## InSiTi2 (No. 123)
DFT-r2SCAN results
density of states within about 0.2 eV of the Fermi level: 0.492 states/eV per atom
mean Fermi velocity: 3.633 10⁵ m/s
shear modulus (Hill average): 51.99 GPa
Young's modulus (Hill average): 136.3 GPa
elastic constant C11: 221.7 GPa
elastic constant C12: 63.94 GPa

## Ca2Ge3InIr4 (No. 115), [001] axis strained uniaxially by -3.6%
OFR2 results
density of states within about 0.2 eV of the Fermi level: 0.441 states/eV per atom

## AgAu6Nb (No. 12), [001] axis strained uniaxially by -3.6%
DFT-r2SCAN results
density of states within about 0.2 eV of the Fermi level: 0.432 states/eV per atom
energy relative to the unstrained cell: 4.428 meV/atom
uniaxial stress, positive in tension: -2.145 GPa

## NbSn2S6 (C2/m), -1.5% uniaxial strain along [001]
SOGGA results
density of states within about 0.2 eV of the Fermi level: 0.225 states/eV per atom

## ordered YTe0.5S0.5 (No. 194)
DFT-r2SCAN results
density of states within about 0.2 eV of the Fermi level: 0.273 states/eV per atom
shear modulus (Hill average): 45.98 GPa
Young's modulus (Hill average): 115.8 GPa
elastic constant C11: 121.9 GPa
elastic constant C12: 49.43 GPa
elastic constant C13: 60.84 GPa

## SmCoSi (P4/nmm)
DFT-r2SCAN results
density of states within about 0.2 eV of the Fermi level: 1.561 states/eV per atom
spin polarisation near the Fermi level: 64.83 %
largest spin moment on one atom: 5.423 μB

## P4Te3 (No. 166)
r²SCAN+rVV10 results
density of states within about 0.2 eV of the Fermi level: 0.150 states/eV per atom

## In3Se4 (No. 166), pressurized to 4 GPa
DFT (LDA) results
density of states within about 0.2 eV of the Fermi level: 0.160 states/eV per atom

## FeNiPt2 (No. 123), shear strain of +4.5% between the [110] and [001] directions
DFT (LDA) results
density of states within about 0.2 eV of the Fermi level: 1.080 states/eV per atom
mean Fermi velocity: 2.861 10⁵ m/s
spin polarisation near the Fermi level: -52.67 %
largest spin moment on one atom: 2.929 μB
energy relative to the unstrained cell: 11.11 meV/atom
shear stress: 6.156 GPa

## CMgNi2Ru (No. 123)
DFT-PBEsol results
density of states within about 0.2 eV of the Fermi level: 0.291 states/eV per atom
shear modulus (Hill average): 107.3 GPa
Young's modulus (Hill average): 275.3 GPa
elastic constant C11: 364.3 GPa
elastic constant C12: 119.9 GPa
elastic constant C13: 108.6 GPa

## A7 P (R-3m), +0.5% uniaxial strain along [1-100]
DFT-r2SCAN results
density of states within about 0.2 eV of the Fermi level: 0.135 states/eV per atom

## AsPZn (No. 5)
DFT-HSE06 results
remark: doubtful
density of states within about 0.2 eV of the Fermi level: 0.151 states/eV per atom

## CrRh4 (I4/m), -3% biaxial strain in the (001) plane
MS-B86bl results
density of states within about 0.2 eV of the Fermi level: 0.894 states/eV per atom
spin polarisation near the Fermi level: 29.43 %
largest spin moment on one atom: 2.410 μB

## Ag5Au2 (No. 139), +2% biaxial strain parallel to (100)
HISS results
remark: doubtful: the k-mesh, or the interpolation on it, may be too coarse
density of states within about 0.2 eV of the Fermi level: 0.190 states/eV per atom

## Ni3V4 (No. 191)
r²SCAN+rVV10 results
density of states within about 0.2 eV of the Fermi level: 0.955 states/eV per atom

## Ag4PbBi (F-43m)
DFT-r2SCAN results
density of states within about 0.2 eV of the Fermi level: 0.368 states/eV per atom